{"formula": "CrPt2", "sg": "I4/mmm", "case": "(001) surface", "xc": "RPBE", "DFT-RPBE adsorption energy E_ads of H [eV]": -0.12}
{"formula": "Bi4TeS5", "sg": "P21/m", "case": "(30-1) surface", "xc": "RPBE", "DFT-RPBE adsorption energy E_ads of H [eV]": 0.51}
{"formula": "C49 hafnium digermanide", "case": "(021) surface plane", "xc": "RPBE", "DFT-RPBE adsorption energy E_ads of H [eV]": 0.06, "DFT-RPBE adsorption energy E_ads of Cl [eV]": -1.27, "ΔE_H* − ΔE_Cl* (RPBE) [eV]": 1.33}
{"formula": "Zr3SiO", "sg": "Cmcm", "case": "(130) surface", "xc": "RPBE", "DFT-RPBE adsorption energy E_ads of H [eV]": -1.227}
{"formula": "Ti4ZnN2", "sg": "Cmcm", "case": "(130) surface plane", "xc": "RPBE", "DFT-RPBE adsorption energy E_ads of H [eV]": -1.04}
{"formula": "Ba2PdGe3", "sg": "Fmmm", "case": "(010) surface plane, slab: large", "xc": "RPBE", "DFT-RPBE adsorption energy E_ads of H [eV]": -0.21, "DFT-RPBE adsorption energy E_ads of N [eV]": -0.03, "ΔE_H* − ΔE_N* (RPBE) [eV]": -0.187}
{"formula": "Sb2Te2S", "sg": "R-3m", "case": "(0001) surface plane", "xc": "RPBE", "DFT-RPBE adsorption energy E_ads of H [eV]": 1.32}
{"formula": "TiW2Re", "sg": "Immm", "case": "(112) surface plane", "xc": "RPBE", "DFT-RPBE adsorption energy E_ads of H [eV]": -0.754}
{"formula": "Zr4AlGe7", "sg": "I-4m2", "case": "(001) surface plane", "xc": "RPBE", "DFT-RPBE adsorption energy E_ads of H [eV]": 0.17, "E_ads of OH (RPBE) [eV]": -0.266, "DFT-RPBE adsorption energy of atomic hydrogen minus that of OH [eV]": 0.44}
{"formula": "BiThTe", "sg": "P4/nmm", "case": "(001) surface plane", "xc": "RPBE", "DFT-RPBE adsorption energy E_ads of H [eV]": 0.20, "E_ads of OH (RPBE) [eV]": -1.41, "DFT-RPBE adsorption energy of atomic hydrogen minus that of OH [eV]": 1.61}
{"formula": "Zr3GaC", "sg": "Cmcm", "xc": "RPBE", "remark": "−1.01 eV and −1.05 eV on other faces", "DFT-RPBE adsorption energy E_ads of H [eV]": -0.594}
{"formula": "Ca3Pd3In", "sg": "Cmcm", "case": "(010) surface", "xc": "RPBE", "DFT-RPBE adsorption energy E_ads of H [eV]": -0.28}
{"formula": "La2Ni4ZnSi3", "sg": "P-4m2", "case": "(112) surface plane", "xc": "RPBE", "DFT-RPBE adsorption energy E_ads of H [eV]": -0.43, "E_ads of OH (RPBE) [eV]": -0.87, "DFT-RPBE adsorption energy of atomic hydrogen minus that of OH [eV]": 0.44}
{"formula": "Mn12Ge5", "sg": "R32", "case": "(10-10) surface", "xc": "RPBE", "DFT-RPBE adsorption energy E_ads of H [eV]": -0.51, "DFT-RPBE adsorption energy E_ads of N [eV]": -1.41, "ΔE_H* − ΔE_N* (RPBE) [eV]": 0.91}
{"formula": "ScTi2N2", "sg": "Immm", "case": "(103) surface", "xc": "RPBE", "DFT-RPBE adsorption energy E_ads of H [eV]": -0.74, "E_ads of OH (RPBE) [eV]": -1.875, "DFT-RPBE adsorption energy of atomic hydrogen minus that of OH [eV]": 1.14}
{"formula": "Sr2CuZn2", "sg": "C2/m", "case": "(20-1) surface plane", "xc": "RPBE", "remark": "relaxed again to a volume 10% larger than its try's", "DFT-RPBE adsorption energy E_ads of H [eV]": -0.26}
{"formula": "Cd2GeSiAs4", "sg": "I-4", "case": "(100) surface", "xc": "RPBE", "remark": "relaxed again to a volume 8% larger than its try's", "DFT-RPBE adsorption energy E_ads of H [eV]": 0.06}
{"formula": "Tb2CuGe3", "sg": "Fmmm", "case": "(100) surface plane, slab: large", "xc": "RPBE", "DFT-RPBE adsorption energy E_ads of H [eV]": -0.96}
{"formula": "manganese distannide (MnSn2)", "sg": "I4/mcm", "case": "(110) surface plane", "xc": "RPBE", "DFT-RPBE adsorption energy E_ads of H [eV]": -0.20, "DFT-RPBE adsorption energy E_ads of S [eV]": -1.36, "ΔE_H* − ΔE_S* (RPBE) [eV]": 1.16}
{"formula": "Ti3NiAl2N", "sg": "Fd-3m", "case": "(111) surface plane", "xc": "RPBE", "DFT-RPBE adsorption energy E_ads of H [eV]": -1.051}
{"formula": "Fe3Ir", "sg": "Fm-3m", "case": "(110) surface", "xc": "RPBE", "DFT-RPBE adsorption energy E_ads of H [eV]": -0.52, "E_ads of CO (RPBE) [eV]": -1.462, "DFT-RPBE adsorption energy of atomic hydrogen minus that of CO [eV]": 0.94}
{"formula": "Co2MnGe", "sg": "Fm-3m", "case": "(110) surface, slab: large", "xc": "RPBE", "DFT-RPBE adsorption energy E_ads of H [eV]": -0.75, "DFT-RPBE adsorption energy E_ads of N [eV]": -0.73, "ΔE_H* − ΔE_N* (RPBE) [eV]": -0.02}
{"formula": "Sc2ZrO", "sg": "Cmmm", "case": "(100) surface plane", "xc": "RPBE", "DFT-RPBE adsorption energy E_ads of H [eV]": -1.02}
{"formula": "MgPt2Ge", "sg": "P63/mmc", "case": "slab: large", "xc": "RPBE", "DFT-RPBE adsorption energy E_ads of H [eV]": -0.30}